Computed values

We ran PET-MAD-S 1.6 (machine-learned potential) on rhombohedral YSc2In2N5 in R3m and found that its shear modulus (Hill average) is 118.9 GPa, its Young's modulus (Hill average) is 292.3 GPa, its elastic constant C11 is 355.1 GPa, its elastic constant C12 is 101.3 GPa, its elastic constant C13 is 85.75 GPa and its elastic constant C33 is 363.6 GPa.
We ran DFT (PBEsol) on a B substitutional on N (next to 3 Mo and 3 Zr) in orthorhombic ZrMoN2 in Pnma (1 out of 16) and found that its substitution energy is 1.53 eV.